First-principles data

With RPBE ΔSCF on r2SCAN+rVV10 geometries, we obtain for a surface Ta atom (bonded to 5 N, and to Cl and W of the adsorbate; 0.4 Å below the adsorbate-free surface's top heavy atom; one of 2 alike) beside intact adsorbed WCl5 on TaN(100) (cubic, clean, distorted) (adsorption density 0.65 nm⁻²) (remark: its lab check passed, but had no case like this; the thin slab distorts; the surface is metastable, as it has a lower form; the slab is probably too thin, so it may be 0.4 eV off) a core-level Ta 4f7/2 binding-energy shift (relative to the substrate's own line) of -0.02 eV.